Calculated properties

La2Ni8RhAl (space group Cmmm) was studied in DFT (r2SCAN), where its shortest Ni–Ni distance equals 2.43 angstrom, its nearest-neighbour bond length d(Ni–Al) equals 2.51 angstrom, its nearest-neighbour bond length d(Ni–Rh) equals 2.52 angstrom and its nearest-neighbour bond length d(La–Ni) equals 2.84 angstrom.